formula  system  method  remark  mean length of the bonds involved in the stretch [Å]  longitudinal Cartesian force constant between the bonded atoms [eV/Å²]
α-cristobalite SiO2(101) with 4.9 single silanols per nm²  band of the symmetric C-H stretch of CH3 bonded to O (3 modes per cell) at the reacting site after the step Hf-O-H* + Ti(OMe)4 → Hf-O-Ti(OMe)3* + MeOH (earlier: HfCl4 binds at O-H and loses Cl as HCl, then H2O replaces the grafted group's Cl with OH, releasing HCl (three times)), 1.6 nm² cell  r²SCAN+rVV10  the product may have lower forms  1.094  29.5